Calculated properties

compound; method; shortest adsorbate-to-substrate C–Mo bond distance [Å]; shortest adsorbate-to-substrate H–Mo bond distance [Å]; length of the longest C-C bond within the adsorbed species [Å]; C-H bond length of the adsorbed species [Å]
cyclic adsorbate cyclo[C(CH2CH3)CH2CH2CH2CH2CH] on a Mo(321) slab; rev-vdW-DF2; 2.19; 2.02; 1.53; 1.17